Calculated properties

Calculations on W(C) in 3C-silicon carbide (F-43m) (net charge +4, off-centre W in the optimised geometry, akin to an interstitial with an adjacent vacancy, scattering by mobile carriers omitted) with HSE06 (partly with r2SCAN force constants) + T-matrix and Boltzmann transport (remark: the same calculation in r2SCAN missed its lab check on dopants that give free carriers; the defect's scattering is probably a little low; may not be converged in the phonon mesh; rough, as it's largely extrapolated to long waves) yield a lattice thermal conductivity at room temperature for a defect concentration of 1 × 10²¹ cm⁻³ of 28.3 W/(m K).